Calculated properties

- the reaction MoCl4* → MoCl3* + Cl* on Mo(110) precovered with 14.3 Al per nm², 1.12 nm² cell: harmonic transition-state theory on r²SCAN+rVV10//rev-vdW-DF2 (remark: the same calculation in rev-vdW-DF2 missed its lab check on clean surfaces' barriers; may be too fast, as any rise to the separated fragments isn't counted; further bonds break past the saddle) log₁₀ of the surface reaction probability per collision from the gas phase at 300 °C 0.0
- hydroxylated m-ZrO2(001), OH_br density = 7.5 nm⁻² (br = bridging), reaction O-H* + Ta(NMe2)5 → O-Ta(NMe2)4* + HNMe2 (first ligand exchange), lateral cell area of 1.07 nm²: r²SCAN+rVV10 (remark: crowded by its periodic images) ZPE(TS) − ZPE(adsorbed state) -0.05 eV, zero-point energy correction to the transition-state energy relative to the separated reactants -0.05 eV
- Cl on N's site beside Cl on N's site in free-standing monolayer h-BN: dielectric-dependent range-separated hybrid r²SCAN (remark: the same atoms are lower as another defect; the conduction band edge is a weakly bound state; such values missed their lab check) (-/0) charge transition level below the CBM 1.82 eV
- m-HfO2, Zr on the Hf site paired with Y on the Hf site, charge 0, spin 1/2, about C1 symmetry, nucleus: O with 3 Hf at 2.05 to 2.17 Å, 2.62 Å from the atom with the most spin: r²SCAN on HSE06 geometries (remark: in a test radical the isotropic part was over 25% off the all-electron value) ¹⁷O isotropic hyperfine coupling constant -20.0 MHz, ¹⁷O anisotropic HFCC A_aniso (A∥ = A_iso + 2A_aniso) -18.3 MHz
- alpha-Al2O3, Ta on the Al site, charge -1, spin 3/2, about C3 symmetry, nucleus: Al with 6 O at 1.87 to 1.99 Å, 2.69 Å from the atom with the most spin: r²SCAN on HSE06 geometries ²⁷Al CQ 1.60 MHz, spin-up minus spin-down electron count in the atom's Voronoi cell 0.019 electrons
- amorphous In-Ga-O with In:Ga = 2:1, O atom (bonded to 3 In and 1 Ga; 3.67 Å from the defect) at an O vacancy holding one H (charge +1; as H on metal; the missing O was bonded to 4 In; nearest metals In at 2.2 Å, In at 2.2 Å, In at 2.4 Å, In at 2.6 Å and In at 3.6 Å): DFT-r2SCAN (remark: not checked against measurements; a learned potential made the glass; without the cell's charged background, about 0.2 eV higher per unit of positive charge; with the core hole its sign may differ) initial-state ΔBE(O 1s) vs. the O mean in the defect-free film -0.20 eV, O 1s BE shift (initial state only, same atom, defective minus pristine) 0.09 eV
- Si(100) (2×1) surface with two H per dimer, one on each dimer atom, reaction Si-H* + VOCl3 → Si-VOCl2* + HCl (ligand exchange on a hydrogen-ended surface), lateral cell area of 1.18 nm²: transition-state theory on HSE06-D3(BJ)//r²SCAN+rVV10 with a ωB97M-V cluster correction (remark: not checked against measurements) lg(r/s⁻¹) per free surface site, gas → TS, 1 Torr, 100 °C -11.3, lg(r/s⁻¹) per free surface site, gas → TS, 1 Torr, 200 °C -8.6, lg(r/s⁻¹) per free surface site, gas → TS, 1 Torr, 300 °C -6.8, lg(r/s⁻¹) per free surface site, gas → TS, 1 Torr, 400 °C -5.5, log10(k/s⁻¹) from the adsorbed state at 100 °C -5.7, log10(k/s⁻¹) from the adsorbed state at 200 °C -1.8
- conversion of surface-bound HCOOH to surface-bound CHOH and one O adatom on Rh(111) with acac preadsorbed at an areal density of 1.3 nm⁻², 1.57 nm² cell, acac: acetylacetonate: rev-vdW-DF2 (remark: not checked against measurements) reaction energy at infinite separation of the adsorbed species 0.00 eV
- SiH3SiH2SiH2 adsorbed on the N(CH3)2-precovered Si-terminated NbSi2(10-12) surface (3.9 N(CH3)2/nm²), lateral cell area: 1.53 nm²: rev-vdW-DF2 (remark: this method missed its lab check on clean surfaces; the layer rearranges into a higher form than its reference, and a lower one may exist; an adsorbate has partly split; an adsorbed state may be short-lived) energy of formation from SiH4(g) and H2(g) -0.51 eV, ΔΔE_ads vs. clean surface (positive = weaker binding) 1.18 eV
- OH-terminated α-cristobalite SiO2(101) with 4.9 OH nm⁻² as single silanols, reaction Y-O-H* + AlMe3 → Y-O-AlMe2* + CH4 (next cycle's ligand exchange; following O-H* + YCp3 → O-Y(C5H5)2* + CpH and then O-Y(C5H5)2* + H2O → O-Y(C5H5)(OH)* + CpH and then O-Y(C5H5)(OH)* + H2O → O-Y(OH)2* + CpH; the grafted Y is bonded to three O and one OH of the surface), lateral cell size 1.63 nm²: transition-state theory on HSE06-D3(BJ)//r²SCAN+rVV10 with a ωB97M-V cluster correction (remark: r2SCAN+rVV10 missed its lab check on barriers; a surface group had already gained or lost an atom, unlike in the equation; the starting fragment isn't quite the equation's) log10(k/s⁻¹) from the adsorbed state at 100 °C -4.4, log10(k/s⁻¹) from the adsorbed state at 200 °C -0.7, log10(k/s⁻¹) from the adsorbed state at 300 °C 1.7, log10(k/s⁻¹) from the adsorbed state at 400 °C 3.4
- wurtzite AlN (P6_3mc), Fe interstitial, q = +3, S = 1/2, no electron-phonon scattering, defect density 1e20 cm⁻³, orientational average: r²SCAN + T-matrix and Boltzmann transport (remark: this method missed its lab check on dopants that give free carriers; the defect's scattering is probably a little low; leaves out scattering by the defect's spin or reorientation) κL (300 K, boundary MFP 20 nm) 25.5 W/mK, κL (300 K, boundary MFP 100 nm) 50.5 W/mK, κL (300 K, boundary MFP 1000 nm) 90.0 W/mK
- reaction Ru(PhEt)(chd)* + O* → Ru(cyclo[C(CH2CH2)CHCHCHCHCH])(chd)* + OH* on Ru(10-15), PhEt: ethylbenzene, chd: 1,3-cyclohexadiene: harmonic transition-state theory on RPBE//rev-vdW-DF2 (remark: a bond is so stretched that an adsorbate may be little more than its pieces; an adsorbate's ring lies on the surface, and has nearly left its metal) log10 of the site-normalized forward rate constant in s⁻¹ at unit coverages, 200 °C -12.0, log10 of the site-normalized forward rate constant in s⁻¹ at unit coverages, 300 °C -7.9, log10 of the site-normalized forward rate constant in s⁻¹ at unit coverages, 400 °C -5.0
- bond scission in adsorbed SiFCH3 yielding SiCH3* + F* on the Ni/Si termination of NiSi(010) (Miller indices for b < a < c): optB88-vdW//rev-vdW-DF2 (remark: the same calculation in rev-vdW-DF2 missed its lab check) activation barrier relative to the adsorbed reactant 0.26 eV
- thermal ALD of Ni on Ni(111) from Ni(tmeda)Cl2, then N2O, doses: 10 Pa for 2 s then 100 Pa for 10 s, with 5 s purges, tmeda: tetramethylethylenediamine: a mean-field microkinetic model on r²SCAN+rVV10//rev-vdW-DF2 (worse than guessing on published processes) (remark: this model missed its lab check; the model has no sink for the precursor's carbon, so any that stays limits growth; the precursor may be bound too weakly, as this method favours another spin; no growth of Ni, with solid NiO favoured; that may be false, as this functional puts deposition too far uphill) net GPC (Ni, 200 °C) 0.00 atoms/nm², net GPC (Ni, 300 °C) 0.00 atoms/nm², net GPC (Ni, 400 °C) 0.00 atoms/nm²
- planar-constrained hexagonal h-GaN with 8.33% of the cations replaced by Mg and 8.33% by Si, εxx = εyy = 0% referred to the wurtzite phase's (0001) plane, one SQS realization, Ga40Mg4Si4N48: r²SCAN+rVV10 (remark: not checked against measurements) lattice parameter a 3.170 Å, c lattice parameter 4.961 Å
- bixbyite Y2O3, Zr on the Y site paired with Si on the Y site, most stable configuration of each charge state: DD-r²SCAN (remark: its two charges lie on unlike sites or axes; not checked against measurements) (-/0) charge transition level above the VBM 5.86 eV, ∂(ε(0/-1) − E_VBM)/∂P 56 meV/GPa, d[EC − ε(0/-1)]/dP -27 meV/GPa
- InGaZnO4 in the amorphous phase, H atom (neighbours Ga at 1.73 Å (which has 4 O), In at 2.05 Å (4 O); nearest O at 2.45 and 2.50 Å) at an O vacancy holding one H (charge 0; as H on metal; the missing O was bonded to 1 In, 1 Ga and 1 Zn; nearest metals Ga at 1.9 Å, Zn at 1.9 Å, In at 2.5 Å, Ga at 2.6 Å and In at 2.9 Å): HSE06 on r²SCAN geometries (remark: not checked against measurements; a learned potential made the glass; it may ionize in a larger cell; this form is never the stable one in HSE06) isotropic hyperfine coupling a_iso(¹H) 39 MHz, principal value of A(¹H) with the smallest magnitude 34.7 MHz, ¹H HFCC (intermediate-magnitude principal component) 36.3 MHz, ¹H hyperfine coupling tensor principal component (largest in magnitude) 45.9 MHz
- amorphous mixed oxide of indium, gallium and zinc in the atomic proportions 5:1:3, H atom (of a hydroxyl; nearest O at 1.007 and 1.63 Å; its O has Zn at 2.02 Å (which has 5 O), In at 2.17 Å (5 O), In at 2.54 Å (6 O)) at interstitial H (charge -1; as a hydroxyl; nearest metals Zn at 2.3 Å, In at 2.6 Å, Ga at 2.8 Å, In at 2.9 Å and Zn at 3.0 Å): DFT-r2SCAN (remark: such values missed their lab check, which had only other elements; a learned potential made the glass; it may ionize in a larger cell; metals trap two of the electrons, and in HSE06 such forms are almost never as stable as charge +1) ²H NMR quadrupolar coupling parameter C_Q 0.179 MHz, EFG asymmetry parameter η 0.05
- sphalerite-type CdTe, Mo on the Cd site, M_tot = 3 μ_B at q = +1, M_tot = 4 μ_B at q = 0: DD-r²SCAN configuration coordinate displacement ΔQ for the +1/0 transition 6.09 amu^½ Å, maximum atomic displacement between charge states +1 and 0 0.23 Å
- reaction Co(acac)3* → Co(CH3C(O)CHC(CH2)O)(acac)2* + H* on Co/Si-terminated CoSi(100) precovered with 3.8 I per nm², 1.56 nm² cell, acac: acetylacetonate: harmonic transition-state theory on rev-vdW-DF2 (remark: this method missed its lab check on clean surfaces' barriers; the search may have missed a lower arrangement of the layer; any barrier to entering the layer is left out; may be too fast, as any rise to the separated fragments isn't counted) log10 of the reactive sticking probability at 300 °C, assuming no blocking by the layer -7.3
- α-GaN, F interstitial paired with Ca on the Ga site, most stable configuration of each charge state: DFT-HSE06 (remark: not checked against measurements) relaxation volume at charge -2, Fermi level at the top of the valence band 19.2 Å^3, ΔV_rel (q = -2, EF = EC) 7.0 Å^3, sensitivity of the defect formation energy to biaxial tensile strain in the (001) plane, charge state -2, electron chemical potential at the VBM -357 meV/%, strain sensitivity of the defect formation energy under [100] uniaxial tensile stress, signed minimum over orientations (q = -2, Fermi level at VBM) -130 meV/%, formation energy change per unit tensile strain under [100] uniaxial stress, highest value over orientations, q = -2, EF at the valence band maximum -104 meV/%
- amorphous In-Ga-O with In:Ga = 3:1, O atom (bonded to 2 In and 1 Ga; to 2 In and 2 Ga without the defect; 2.48 Å from the defect) at an O vacancy with one H 3.7 Å away (charge -1; as H on metal; the missing O was bonded to 2 In and 1 Ga; the metals nearest to the vacant site are In at 2.0 Å, In at 2.0 Å, In at 3.4 Å, In at 3.4 Å and In at 3.5 Å): HSE06 on r²SCAN geometries (remark: such values missed their lab check; a learned potential made the glass; metals trap two of the electrons, and in HSE06 such forms are almost never as stable as charge +1) ¹⁷O quadrupolar coupling constant C_Q 4.57 MHz
- Al adatom (single) on Al(111), top layer Al_3Ga in composition: RPBE (remark: the same calculation in r2SCAN+rVV10 missed its lab check on metal adatoms; the added element's arrangement is assumed) adsorption energy relative to the free atom (negative = bound) -2.482 eV
- amorphous In-Zn oxide (In:Zn = 1:2), In atom (bonded to 6 O; 3.47 Å from the defect) at an O vacancy holding one H (charge +1; as H on metal; the missing O was bonded to 4 Zn; nearest metals Zn at 1.9 Å, Zn at 1.9 Å, Zn at 2.0 Å, Zn at 2.5 Å and Zn at 3.5 Å): LAK on r²SCAN geometries (remark: such values missed their lab check, which had only other elements; a learned potential made the glass; the sign means little, as η is near 1) ¹¹⁵In quadrupolar coupling constant C_Q -218 MHz
- 4H-SiC (P63mc), B on C's site next to a vacancy of Si, on the hexagonal site of Si and the quasi-cubic site of C, net spin 1 μB at charge +2 and 0 μB at charge +1, in a metastable form at charge +1: DD-r²SCAN (remark: it has rearranged away from the named sites; a lower state was found; one charge is never the lowest (negative U); the same atoms are lower as another defect; from an extrapolated curve; such barriers missed their lab check, and real ones can be far lower) classical electron-capture energy barrier from the crossing of the configuration-coordinate curves, initial charge +2 2.07 eV
- As1 B1 (F-43m), shear plane (111), shear direction [11-2], isotropic tension held at 2 GPa, remaining stresses relaxed, with the hydrostatically expanded crystal as the stress and strain reference: RPBE true stress in shear at 1.4% strain 1.50 GPa, true stress in shear at 3.5% strain 3.65 GPa, true stress in shear at 7% strain 6.95 GPa, true stress in shear at 10.5% strain 9.86 GPa, true stress in shear at 14% strain 12.2 GPa, true stress in shear at 17.5% strain 14.0 GPa
- the reaction CHCHCCHCH* → CHCHCCHC* + H* on Ir(100): rev-vdW-DF2 (remark: this method missed its lab check) activation barrier relative to the adsorbed reactant 1.20 eV
- interstitial O near the interface of amorphous ZrO2 on amorphous Al2O3, 1.2 Å into the amorphous Al2O3 from interface 2, bonded to 1 Al + 1 O + 1 Zr at charge 0, bonded to 2 Al + 1 Zr at charge -2: DFT-HSE06 (remark: one site in one model; the defect moves or rebonds away from this site; not converged with the cell's size; its depth differs with its charge; this method missed its lab check; includes rebonding) configuration coordinate displacement ΔQ for the 0/-2 transition 16.7 amu^½ Å
- NiCp adsorbed on Si-terminated NiSi2(111) precovered with 15.6 Si per nm², lateral cell area: 1.15 nm²: rev-vdW-DF2 (remark: this method missed its lab check on clean surfaces) E_f [reference phases: Ni(s), CH4(g), H2(g)] 5.08 eV, ΔΔE_ads vs. clean surface (positive = weaker binding) 0.45 eV
- amorphous mixed oxide of indium, gallium and zinc in the atomic proportions 5:1:6, O atom (bonded to 3 In and 1 Zn; 3.76 Å from the defect) at an O vacancy holding one H (charge -1; as H on metal; the missing O was bonded to 1 In and 2 Zn; nearest metals Zn at 1.9 Å, Zn at 2.0 Å, In at 2.4 Å, In at 2.7 Å and Zn at 2.8 Å): HSE06 on r²SCAN geometries (remark: such values missed their lab check; a learned potential made the glass; metals trap two of the electrons, and in HSE06 such forms are almost never as stable as charge +1) ¹⁷O quadrupolar coupling constant C_Q 1.33 MHz
- Ga2O3 in the amorphous phase, O atom (bonded to 3 Ga; 3.33 Å from the defect) at an O vacancy (charge 0; the missing O was bonded to 4 Ga; nearest metals Ga at 2.0 Å, Ga at 2.1 Å, Ga at 2.3 Å, Ga at 2.3 Å and Ga at 3.1 Å): DFT-r2SCAN (remark: not checked against measurements; a learned potential made the glass; with the core hole its sign may differ) initial-state ΔBE(O 1s) vs. the O mean in the defect-free film 0.14 eV, O 1s BE shift (initial state only, same atom, defective minus pristine) -0.10 eV
- reaction 2 Ni(acac)2(g) + 7 Al(C2H5)3(g) → Ni2Al3(s) + 4 Al(C2H5)2(acac)(g) + 13 C2H4(g) + 13/2 H2(g), acac: acetylacetonate: optB88-vdW//rev-vdW-DF2 (remark: this method missed its lab check, putting depositions too far uphill) electronic energy of reaction -0.72 eV, free energy change of the reaction at 200 °C, 1 bar of each gas -10.97 eV, free energy change of the reaction at 300 °C, 1 bar of each gas -12.75 eV, free energy change of the reaction at 400 °C, 1 bar of each gas -14.51 eV